Computed values

reaction 4 Ru(Me-amd)2(CO)2(g) + 3 SiCl4(g) + 10 H2(g) → Ru4Si3(s) + 8 CH3NCCH2(g) + 4 C2H4(g) + 8 CO(g) + 12 HCl(g) + 8 NH3(g), Me-amd: N,N'-dimethylacetamidinate / CCSD(T) with measured sublimation enthalpies and rev-vdW-DF2's formation energy of the solid / reaction enthalpy ΔH at T = 298 K 20.76 eV
reaction TiCpCl3(g) + 15 AlH(CH3)2(g) → Al3Ti(s) + AlCp(g) + 10 Al(CH3)3(g) + AlCl3(g) + 15/2 H2(g) / ωB97M(2) with measured sublimation enthalpies and rev-vdW-DF2's formation energy of the solid (remark: the same calculation in ωB97M-V missed its lab check) / reaction enthalpy ΔH at T = 298 K -5.82 eV